The reaction AsH2C(CH3)3(g) → AsHC(CH3)3* + H* (dissociative adsorption; AsHC(CH3)3 goes to the Ga atom and H to the As atom) at two top atoms that face each other across a trough (bare Ga and bare As) on clean (110) surface of GaAs (A = 1.35 nm² per surface cell) was studied in RPBE//r2SCAN+rVV10 (remark: not checked against measurements), where its adsorption energy before reaction (negative if bound) equals -0.07 eV and its reaction energy (from the separated reactants to the product) equals 0.38 eV. Within LDA, antipolar orthorhombic (Pbca) HfO2 doped with 6.25 cat.% Ti (epitaxially strained to the (001) plane of the polar phase at +1% biaxial strain, in its own lowest-energy orientation, single Hf30Ti2O64 SQS) (remark: not checked against measurements) is found to have a shortest edge of the pseudocubic cell of 4.894 Å, a middle edge of the pseudocubic cell of 5.008 Å and a longest edge of the pseudocubic cell of 5.222 Å. Within r²SCAN, O_i in a-In-Ga-Zn-O (In:Ga:Zn = 2:1:2) (at a site where it rests at charge 0 as a peroxide ion, with O bonded to Ga at 1.93 Å, In at 2.32 Å, In at 2.50 Å, and O bonded to Ga at 1.99 Å, Zn at 2.05 Å) (remark: a learned potential made the glass; not checked against measurements, and a related check on crystals missed; a single hole may be bound too weakly; one site in one model; includes a lasting rearrangement of the glass) is found to have an effective correlation energy U of -0.15 eV. the gas-phase reaction between MoOCl3 and HI yielding the addition product Mo(OH)Cl3I was studied in ωB97M-V//ωB97X-D3(BJ) (remark: not checked against measurements), where its activation enthalpy at 298 K (from separated reactants, doublet path) equals 57.6 kJ/mol.